{"compound": "Si1−xGex (x = 0.03125)/Si1−xGex (x = 0.125) heterostructure on a (001) Si substrate", "method": "HSE06 + spin-orbit coupling", "conduction band step from Si0.96875Ge0.03125 to Si0.875Ge0.125 [eV]": 0.0245, "valence band step from Si0.875Ge0.125 to Si0.96875Ge0.03125 [eV]": -0.0998, "calculated bandgap of Si0.96875Ge0.03125 [eV]": 1.10, "calculated bandgap of Si0.875Ge0.125 [eV]": 1.02}
{"compound": "ZnxMg1−xS (x = 0.375)/ZnSe heterostructure on a (001) Zn0.375Mg0.625S substrate", "method": "HSE06 + spin-orbit coupling", "conduction band step from Zn0.375Mg0.625S to ZnSe [eV]": -0.314, "valence band step from ZnSe to Zn0.375Mg0.625S [eV]": -1.34, "calculated bandgap of Zn0.375Mg0.625S [eV]": 3.98, "calculated bandgap of ZnSe [eV]": 2.33}
{"compound": "In0.25Al0.1875Ga0.5625As/Al0.625Ga0.375As0.875Sb0.125 heterostructure on a (001) GaAs substrate", "method": "HSE06 + spin-orbit coupling", "conduction band step from In0.25Al0.1875Ga0.5625As to Al0.625Ga0.375As0.875Sb0.125 [eV]": 0.301, "valence band step from Al0.625Ga0.375As0.875Sb0.125 to In0.25Al0.1875Ga0.5625As [eV]": 0.0473, "calculated bandgap of In0.25Al0.1875Ga0.5625As [eV]": 1.26, "calculated bandgap of Al0.625Ga0.375As0.875Sb0.125 [eV]": 1.61}
{"compound": "GaP1−xSbx (x = 0.5625)/AlxGa1−xP (x = 0.0625) heterostructure on a (001) GaAs0.875P0.125 substrate", "method": "HSE06 + spin-orbit coupling", "conduction band step from GaP0.4375Sb0.5625 to Al0.0625Ga0.9375P [eV]": -0.223, "valence band step from Al0.0625Ga0.9375P to GaP0.4375Sb0.5625 [eV]": 0.900, "calculated bandgap of GaP0.4375Sb0.5625 [eV]": 1.01, "calculated bandgap of Al0.0625Ga0.9375P [eV]": 1.69}
{"compound": "Si0.53125Ge0.46875/Si0.25Ge0.71875Sn0.03125 on Ge(001)", "method": "HSE06 + spin-orbit coupling", "conduction band step from Si0.53125Ge0.46875 to Si0.25Ge0.71875Sn0.03125 [eV]": 0.337, "valence band step from Si0.25Ge0.71875Sn0.03125 to Si0.53125Ge0.46875 [eV]": -0.174, "calculated bandgap of Si0.53125Ge0.46875 [eV]": 0.646, "calculated bandgap of Si0.25Ge0.71875Sn0.03125 [eV]": 0.809}
{"compound": "AlxGa1−xAs (x = 0.1875)/GaAs1−xPx (x = 0.1875) heterostructure on a (001) GaAs substrate", "method": "HSE06 + spin-orbit coupling", "conduction band step from Al0.1875Ga0.8125As to GaAs0.8125P0.1875 [eV]": -0.0243, "valence band step from GaAs0.8125P0.1875 to Al0.1875Ga0.8125As [eV]": -0.0503, "calculated bandgap of Al0.1875Ga0.8125As [eV]": 1.53, "calculated bandgap of GaAs0.8125P0.1875 [eV]": 1.46}
{"compound": "Hg0.3125Zn0.6875Se0.375Te0.625/ZnxMg1−xTe (x = 0.375) heterostructure on a (001) CdS0.5Te0.5 substrate", "method": "HSE06 + spin-orbit coupling", "conduction band step from Hg0.3125Zn0.6875Se0.375Te0.625 to Zn0.375Mg0.625Te [eV]": 1.21, "valence band step from Zn0.375Mg0.625Te to Hg0.3125Zn0.6875Se0.375Te0.625 [eV]": 0.407, "calculated bandgap of Hg0.3125Zn0.6875Se0.375Te0.625 [eV]": 0.896, "calculated bandgap of Zn0.375Mg0.625Te [eV]": 2.52}
{"compound": "CdxZn1−xO (x = 0.125)/MgxZn1−xO (x = 0.125) heterostructure on a (0001) ZnO substrate", "method": "HSE06 + spin-orbit coupling", "conduction band step from Cd0.125Zn0.875O to Mg0.125Zn0.875O [eV]": 0.478, "calculated bandgap of Cd0.125Zn0.875O [eV]": 2.12, "calculated bandgap of Mg0.125Zn0.875O [eV]": 2.74}
{"compound": "InxAl1−xAs (x = 0.5)/InxGa1−xP (x = 0.75) heterostructure on a (001) In0.5Al0.5As substrate", "method": "HSE06 + spin-orbit coupling", "conduction band step from In0.5Al0.5As to In0.75Ga0.25P [eV]": -0.179, "valence band step from In0.75Ga0.25P to In0.5Al0.5As [eV]": 0.0925, "calculated bandgap of In0.5Al0.5As [eV]": 1.44, "calculated bandgap of In0.75Ga0.25P [eV]": 1.36}
{"compound": "InxGa1−xAs (x = 0.25)/In0.1875Al0.3125Ga0.5As heterostructure on a (001) In0.25Al0.75As substrate", "method": "HSE06 + spin-orbit coupling", "conduction band step from In0.25Ga0.75As to In0.1875Al0.3125Ga0.5As [eV]": 0.387, "valence band step from In0.1875Al0.3125Ga0.5As to In0.25Ga0.75As [eV]": 0.168, "calculated bandgap of In0.25Ga0.75As [eV]": 0.860, "calculated bandgap of In0.1875Al0.3125Ga0.5As [eV]": 1.42}
{"compound": "Si1−xGex (x = 0.71875)/Si1−xSnx (x = 0.125) heterostructure on a (001) Ge substrate", "method": "HSE06 + spin-orbit coupling", "conduction band step from Si0.28125Ge0.71875 to Si0.875Sn0.125 [eV]": -0.374, "calculated bandgap of Si0.28125Ge0.71875 [eV]": 0.774}
{"compound": "In0.375Al0.4375Ga0.1875As/In0.625Al0.375P0.5Sb0.5 on InP(001)", "method": "HSE06 + spin-orbit coupling", "conduction band step from In0.375Al0.4375Ga0.1875As to In0.625Al0.375P0.5Sb0.5 [eV]": 0.356, "valence band step from In0.625Al0.375P0.5Sb0.5 to In0.375Al0.4375Ga0.1875As [eV]": -0.502, "calculated bandgap of In0.375Al0.4375Ga0.1875As [eV]": 1.28, "calculated bandgap of In0.625Al0.375P0.5Sb0.5 [eV]": 1.13}
{"compound": "In0.5Al0.25Ga0.25As0.6875P0.3125/In0.25Ga0.75As0.1875P0.8125 on In0.25Al0.75As(001)", "method": "HSE06 + spin-orbit coupling", "conduction band step from In0.5Al0.25Ga0.25As0.6875P0.3125 to In0.25Ga0.75As0.1875P0.8125 [eV]": 0.162, "valence band step from In0.25Ga0.75As0.1875P0.8125 to In0.5Al0.25Ga0.25As0.6875P0.3125 [eV]": -0.0407, "calculated bandgap of In0.5Al0.25Ga0.25As0.6875P0.3125 [eV]": 1.38, "calculated bandgap of In0.25Ga0.75As0.1875P0.8125 [eV]": 1.50}
{"compound": "MgTe/HgxMg1−xTe (x = 0.25) heterostructure on a (001) CdTe substrate", "method": "HSE06 + spin-orbit coupling", "conduction band step from MgTe to Hg0.25Mg0.75Te [eV]": -0.797, "valence band step from Hg0.25Mg0.75Te to MgTe [eV]": -0.339, "calculated bandgap of MgTe [eV]": 2.93, "calculated bandgap of Hg0.25Mg0.75Te [eV]": 1.80}
{"compound": "GaAs/In0.125Al0.375Ga0.5As0.4375P0.5625 heterostructure on a (001) GaAs substrate", "method": "HSE06 + spin-orbit coupling", "conduction band step from GaAs to In0.125Al0.375Ga0.5As0.4375P0.5625 [eV]": 0.195, "valence band step from In0.125Al0.375Ga0.5As0.4375P0.5625 to GaAs [eV]": 0.418, "calculated bandgap of GaAs [eV]": 1.30, "calculated bandgap of In0.125Al0.375Ga0.5As0.4375P0.5625 [eV]": 1.92}
{"compound": "Zn0.125Cd0.875Se/Zn0.3125Cd0.6875S0.75Te0.25 on Zn0.25Cd0.75Se(001)", "method": "HSE06 + spin-orbit coupling", "conduction band step from Zn0.125Cd0.875Se to Zn0.3125Cd0.6875S0.75Te0.25 [eV]": 0.260, "valence band step from Zn0.3125Cd0.6875S0.75Te0.25 to Zn0.125Cd0.875Se [eV]": -0.137, "calculated bandgap of Zn0.125Cd0.875Se [eV]": 1.44, "calculated bandgap of Zn0.3125Cd0.6875S0.75Te0.25 [eV]": 1.56}
{"compound": "Ge/Zn0.875Mg0.125S0.125Se0.875 on GaAs(110)", "method": "HSE06 + spin-orbit coupling", "remark": "this method failed a lab check: barrier for electrons", "conduction band step from Ge to Zn0.875Mg0.125S0.125Se0.875 [eV]": 0.0810}
{"compound": "Ge/Ge1−xSnx (x = 0.0625) heterostructure on a (110) Ge substrate", "method": "HSE06 + spin-orbit coupling", "conduction band step from Ge to Ge0.9375Sn0.0625 [eV]": -0.0979, "valence band step from Ge0.9375Sn0.0625 to Ge [eV]": -0.136, "calculated bandgap of Ge [eV]": 0.716, "calculated bandgap of Ge0.9375Sn0.0625 [eV]": 0.482}
{"compound": "GaAs1−xSbx (x = 0.3125)/Al0.1875Ga0.8125As0.5625Sb0.4375 heterostructure on a (001) AlAs0.9375P0.0625 substrate", "method": "HSE06 + spin-orbit coupling", "conduction band step from GaAs0.6875Sb0.3125 to Al0.1875Ga0.8125As0.5625Sb0.4375 [eV]": 0.212, "valence band step from Al0.1875Ga0.8125As0.5625Sb0.4375 to GaAs0.6875Sb0.3125 [eV]": -0.0305, "calculated bandgap of GaAs0.6875Sb0.3125 [eV]": 0.907, "calculated bandgap of Al0.1875Ga0.8125As0.5625Sb0.4375 [eV]": 1.09}
{"compound": "ZnxCd1−xSe (x = 0.0625)/Zn0.5625Cd0.3125Mg0.125Se heterostructure on a (001) CdS substrate", "method": "HSE06 + spin-orbit coupling", "conduction band step from Zn0.0625Cd0.9375Se to Zn0.5625Cd0.3125Mg0.125Se [eV]": 0.518, "valence band step from Zn0.5625Cd0.3125Mg0.125Se to Zn0.0625Cd0.9375Se [eV]": 0.150, "calculated bandgap of Zn0.0625Cd0.9375Se [eV]": 1.35, "calculated bandgap of Zn0.5625Cd0.3125Mg0.125Se [eV]": 2.02}
{"compound": "InP/InxAl1−xAs (x = 0.875) heterostructure on a (001) InP substrate", "method": "HSE06 + spin-orbit coupling", "conduction band step from InP to In0.875Al0.125As [eV]": -0.296, "valence band step from In0.875Al0.125As to InP [eV]": -0.488, "calculated bandgap of InP [eV]": 1.38, "calculated bandgap of In0.875Al0.125As [eV]": 0.600}
{"compound": "ZnS0.5625Te0.4375/Hg0.375Mg0.625S on GaAs(001)", "method": "HSE06 + spin-orbit coupling", "conduction band step from ZnS0.5625Te0.4375 to Hg0.375Mg0.625S [eV]": -1.04, "valence band step from Hg0.375Mg0.625S to ZnS0.5625Te0.4375 [eV]": 1.20, "calculated bandgap of ZnS0.5625Te0.4375 [eV]": 2.20, "calculated bandgap of Hg0.375Mg0.625S [eV]": 2.36}
{"compound": "KTaxNb1−xO3 (x = 0.75)/PbHfO3 heterostructure on a (001) KTa0.75Nb0.25O3 substrate", "method": "a dielectric-dependent hybrid + spin-orbit coupling", "remark": "this method failed a lab check: barrier for electrons", "conduction band step from KTa0.75Nb0.25O3 to PbHfO3 [eV]": 0.417}
{"compound": "Hg0.4375Zn0.5625Se0.875Te0.125/InP on InP(110)", "method": "HSE06 + spin-orbit coupling", "remark": "this method failed a lab check: barrier for electrons", "conduction band step from Hg0.4375Zn0.5625Se0.875Te0.125 to InP [eV]": 0.449}